Computed values

Within DFT-PBEsol, a neutral Pt-on-Zr antisite (14-fold site) in Zr4PtCu (P4/mmm) (24-atom cell, from the pure elements) is found to have an E_form of 0.0 eV.
Within r2SCAN+D3(BJ), a neutral platinum vacancy in tetragonal PtAgCu3 (I4mm) (45 atoms per supercell, pure elements as reference) is found to have an E_form of 1.7 eV.
Within PET-OMat-S (machine-learned potential), a neutral native potassium interstitial in rhombohedral K2SnTeO6 (R3) (40 atoms per supercell, pure elements as reference) is found to have an E_form of -0.9 eV.
Within DFT (LDA), a neutral Ba interstitial in Ba2MgAu3Zn4 (P-4m2) (30-atom cell, from the pure elements) (remark: doubtful: it includes the strain energy of another functional's geometry) is found to have an E_form of 1.7 eV.
A neutral copper vacancy (6-fold site) in cubic MgCu5 (F-43m) (supercell of 48 atoms, under copper-rich conditions) was studied in DFT-PBEsol, where its E_form equals 1.0 eV.
Within DFT (LDA), a neutral gallium vacancy in tetragonal ordered Ga0.4Al0.6Sb (I-4m2) (30 atoms per supercell, pure elements as reference) (remark: doubtful: it includes the strain energy of another functional's geometry) is found to have an E_form of 2.8 eV.
Neutral antisite indium on the aluminum sublattice (site 1 of 2) in triclinic InGa5Al2Sb8 (P1) (32 atoms per supercell, pure elements as reference) was studied in SOGGA (remark: doubtful: it includes the strain energy of another functional's geometry), where its E_form equals 0.1 eV.
Neutral antisite sulfur on the tellurium sublattice (next to 4 Hg) in orthorhombic CdHg3S2Te2 (Amm2) (32 atoms per supercell, pure elements as reference) was studied in PBEsol+D3 (remark: doubtful: it includes the strain energy of another functional's geometry), where its E_form equals -0.3 eV.